Simulation summary

With DFT-r2SCAN, we obtain for In3Ga4P6As (space group R3m) (+3% biaxial strain in the (0001) plane, other dimensions held) (remark: without LO-TO splitting) a highest optical phonon frequency at Γ of 363 1/cm.

With MACE-MPA-0 (machine-learned potential), we obtain for TiNiGe (space group Pnma) (+2% uniaxial strain along [010]) (remark: without LO-TO splitting) a highest optical phonon frequency at Γ of 278 1/cm.

Calculations on potassium scandium chloride (K₃ScCl₆) (space group R-3, #148) (+1.6% uniaxial strain along [0001]) with HSE12 (remark: without LO-TO splitting) yield a highest optical phonon frequency at Γ of 285 1/cm.

With WC, we obtain for hexagonal diamond Sn (space group P63/mmc) (-0.5% biaxial strain in the (0001) plane) (remark: without LO-TO splitting) a highest optical phonon frequency at Γ of 196 1/cm. In experiments on unstrained Sn (β-Sn, I41/amd), the highest zone-centre phonon is 132.5 cm⁻¹ (Γ5 mode, neutron scattering).

With PET-OMat-S (machine-learned potential), we obtain for Pb2Zn3S2Te3 (space group R3m) (remark: without LO-TO splitting) a highest optical phonon frequency at Γ of 276 1/cm.

Calculations on Sc₂ZnGeO₆ (space group R3, #146) (+1.8% shear strain between [11-20] and [1-100]) with DFT-PBEsol (remark: without LO-TO splitting) yield a highest optical phonon frequency at Γ of 650 1/cm.

Calculations on LiHSe (space group Ama2, #40) with DFT-HSE06 (remark: without LO-TO splitting) yield a highest optical phonon frequency at Γ of 2404 1/cm.

With DFT-PBEsol, we obtain for LuO2 (space group C2/m) (remark: without LO-TO splitting) a highest optical phonon frequency at Γ of 894 1/cm.

With PET-OMAD-S (machine-learned potential), we obtain for strontium calcium tin nitride (SrCaSn₂N₄) (space group P4mm, #99) (remark: without LO-TO splitting) a highest optical phonon frequency at Γ of 703 1/cm.

With DFT-r2SCAN, we obtain for cesium rubidium bismuth fluoride (CsRb₂BiF₆) (space group R3, #146) (-0.5% biaxial strain in the (0001) plane) (remark: without LO-TO splitting) a highest optical phonon frequency at Γ of 428 1/cm.

With DFT-PBEsol, we obtain for cadmium hafnium oxide (Cd₆HfO₈) (space group Fm-3m, #225) (on the lattice of Ca6HfO8) (remark: without LO-TO splitting) a highest optical phonon frequency at Γ of 574 1/cm.

Calculations on Cu₂Bi₂O₂SSe (space group P4mm, #99) (+2.4% uniaxial strain along [001]) with rVV10 (remark: without LO-TO splitting) yield a highest optical phonon frequency at Γ of 415 1/cm.